Ir–AlP–Si(110) junction with 2 atomic planes of AlP by LDA -> energy barrier for electrons 0.968 eV, log10 of the density of states at midgap 13.63 per eV and cm², work of separation (WoS) 2.27 J m⁻²
Ir–BeTe–Si(110) junction with 1 atomic planes of BeTe by PBE -> energy barrier for electrons 0.760 eV, work of separation (WoS) 2.01 J m⁻², slope parameter S 0.17